* clean ruthenium (0001) surface, reaction Ru(EtCp)2 → C14H17Ru* + H* (by C-H scission; Ru(EtCp)2 = bis(ethylcyclopentadienyl)ruthenium) at a full inhibitor layer of 3-hexyne (bound by hexyne → C6H9* + ½ H2; 3.2 per nm²), less one molecule per cell,, A = 1.57 nm² per cell: r2SCAN+rVV10 reacting C-H distance at the transition state 1.55 Å, reacting H-Ru distance at the transition state 1.71 Å, reacting C-Ru distance at the transition state 2.29 Å
* clean tungsten (110) surface, reaction Hf(MeCp)2Me(OMe) → C14H19HfO* + H* (by C-H scission; Hf(MeCp)2Me(OMe) = methoxo(methyl)bis(methylcyclopentadienyl)hafnium) at a full inhibitor layer of (dimethylamino)trimethylsilane (bound by SiMe3(NMe2) → SiC5H14N* + ½ H2; 2.0 per nm²), A = 1.48 nm² per cell: r2SCAN+rVV10 (remark: the inhibitors move aside, over an unknown barrier) reacting C-H distance at the transition state 1.55 Å, reacting H-W distance at the transition state 1.81 Å, reacting C-W distance at the transition state 2.28 Å